Simulation summary

With r2SCAN, we obtain for Ca₃Au₄Zn₄ (space group Immm) an elastic modulus c44 of 17.4 GPa, an elastic modulus c55 of 18.1 GPa and an elastic modulus c66 of 42.0 GPa. With r2SCAN, we obtain for Mn₂Pd₃Au₆ (space group C2/m) an elastic modulus c11 of 209 GPa, an elastic modulus c12 of 134 GPa, an elastic modulus c13 of 116 GPa, an elastic modulus c22 of 184 GPa, an elastic modulus c23 of 139 GPa and an elastic modulus c33 of 202 GPa.